Q: What does SCAN+rVV10 give for MgSiAsP in P4̄ (superlattice with 2/2 periodicity)?
A: The electron effective mass m* is 0.36 m₀.

Task: estimate the r2SCAN result for TaPd₅ in C2/m.
Answer: density ρ 13.05 g/cm3, mean NN distance 2.726 Å, cell parameter a 8.884 Å, cell length b 3.845 Å, c-axis lattice parameter 5.606 Å and ∠(a, c) of the conventional cell 108.6 degrees

Q: What does r2SCAN give for MgZnC in F4̄3m (superlattice with 1/1 periodicity)?
A: The aggregate shear-wave velocity V_S is 4.191 km/s and the Θ_D (elastic) is 602.5 K.

Q: What does PBEsol give for CaRhGeN in P4/nmm?
A: The ΔE_f is -0.78 eV atom⁻¹.